1. hexagonal La₂O₃ [#164], complex of a Hf atom occupying a La lattice site and a missing O atom (HfLa–VO), charge -3, spin 1, on the O site with 4 La at a mean 2.39 Å, about Cs symmetry, nucleus: La with 7 O at 2.36 to 2.79 Å, 3.69 Å from the atom with the most spin: PBEsol on HSE06 geometries (remark: hardly checked against measurements for such a metal; the ground state is unsure; the orbital term is left out, and may be large; the isotropic part lacks core polarization) ¹³⁹La isotropic hyperfine coupling constant 73.5 MHz, axial component T of the ¹³⁹La A-tensor (A∥ = a_iso + 2T) 8.83 MHz
2. α-Al2O3 [R-3c], La on Al's site next to Zr on Al's site, charge +2, spin 1/2, about C1 symmetry, nucleus: La with 11 O at 2.13 to 3.07 Å, part of the defect, 4.13 Å from the atom with the most spin: DD-PBE0 on HSE06 geometries (remark: the isotropic part lacks core polarization) ¹³⁹La isotropic hyperfine coupling constant 57.0 MHz, axial component T of the ¹³⁹La A-tensor (A∥ = a_iso + 2T) 43.0 MHz